Calculated properties

When gaseous Ir(CH2CHCH2)(CO)3 (10 Pa in 100 Pa of N2) is calculated with unimolecular rate theory on ωB97M-V//PBE0-D3(BJ) (remark: this method missed its lab check on main-group rates), the log₁₀ k_uni,tot (s⁻¹), upper bound for one-step decomposition at T = 100 °C is 5.4, the log₁₀ k_uni,tot (s⁻¹), upper bound for one-step decomposition at T = 200 °C is 6.3, the log₁₀ k_uni,tot (s⁻¹), upper bound for one-step decomposition at T = 300 °C is 6.6 and the log₁₀ k_uni,tot (s⁻¹), upper bound for one-step decomposition at T = 400 °C is 6.7.
We ran rev-vdW-DF2 on Ru(chd)(CO)2 adsorbed on Ru(10-15) (chd: 1,3-cyclohexadiene) (remark: this method missed its lab check; some starts fell apart, so it may be short-lived) and found that its formation energy (reference phases: Ru(s), CH₄(g), H₂O(g), H₂(g)) is 5.64 eV.
When a palladium atom occupying a titanium lattice site (PdTi) in tetragonal TiAl₃ [I4/mmm] is calculated with optB86b-vdW on r2SCAN geometries (remark: not checked against measurements), the Pd impurity formation energy, referenced to bulk Pd and bulk Ti is 0.34 eV.
We ran r²SCAN on a Ga atom (bonded to 4 O; 3.22 Å from the defect) at an O vacancy holding one H (charge -1; as H on metal; the missing O was bonded to 1 Ga and 2 Zn; nearest metals Ga at 1.7 Å, Zn at 1.9 Å, Zn at 2.1 Å, Ga at 3.2 Å and Ga at 3.6 Å) in InGaZnO₄ in the amorphous state (remark: not checked against measurements; a learned potential made the glass; it may ionize in a larger cell; metals trap two of the electrons, and in HSE06 such forms are almost never as stable as charge +1; without the cell's charged background, about 0.2 eV higher per unit of positive charge; with the core hole its sign may differ) and found that its initial-state Ga 1s core-level shift (CLS) from the mean Ga binding energy in the defect-free film is 0.16 eV and its initial-state ΔBE(Ga 1s) vs. the same atom without the defect is -0.08 eV.
We ran r2SCAN+rVV10 on fluorinated monoclinic HfO2(001), with 7.6 bridging F per nm², after adsorbing 5.7 HF per nm² (1.05 nm² cell) (remark: a rebuilt layer, which a real surface needn't reach; from a provisional projection; the starting surface has a lower form) and found that its mean ICOHP per F–Hf bond, added F with 1 Hf neighbours is -6.20 eV and its ICOBI-derived mean bond order of F–Hf bonds formed by added F having 1 Hf in the first coordination shell is 0.69.
We ran PBE0-D3(BJ) on r2SCAN+rVV10 geometries on the reaction P=O + H2O → P(OH)-OH of one molecule with one P=O bond in phosphosilicate glass with one P to eight Si (modelled as Si32P4O74) (at one 1.45 Å bond picked as typical, with the attacked P bonded to O at 1.45, O at 1.55, O at 1.55 and O at 1.59 Å, and the double bond's O to 1 P) (remark: the same calculation in r2SCAN+rVV10 missed its lab check on reaction energies; the glass is a bond-switching model) and found that its energy of the product minus that of the free molecule plus the empty glass is 0.51 eV.
When the reaction C6H6N* + H* → aniline at a full inhibitor layer of aniline (bound by aniline + OH* → C6H6N* + H2O; 4.5 per nm²) on OH-terminated amorphous Al₂O₃ (7.2 OH nm⁻²) (in-plane cell area 1.11 nm²) is calculated with transition-state theory on ωB97M-V//r2SCAN+rVV10 (remark: r2SCAN+rVV10 missed its lab check on layers' densities and losses; one patch of a glass that a learned potential made; the loss may only thin the layer; the slab has a lower form), the common logarithm of the net per-site reaction rate in s⁻¹ at 150 °C, competition from other reactions ignored is -1.8, the common logarithm of the net per-site reaction rate in s⁻¹ at 250 °C, competition from other reactions ignored is 2.1, the common logarithm of the net per-site reaction rate in s⁻¹ at 350 °C, competition from other reactions ignored is 4.8 and the common logarithm of the net per-site reaction rate in s⁻¹ at 450 °C, competition from other reactions ignored is 6.7.
We ran PBE0-D3(BJ)//ωB97X-D3(BJ) on the vapor-phase reaction of the trimethylenemethane complex Ru(TMM)(CO)₂ with Si₂H₆ yielding Ru(SiH₃)₂(TMM)(CO)₂ (tmm: trimethylenemethane) (remark: the same calculation in ωB97M-V missed its lab check on transition metals' reaction enthalpies; the bond is only partly broken in the product) and found that its molar reaction enthalpy ΔrH at T = 298 K is -136.0 kJ/mol.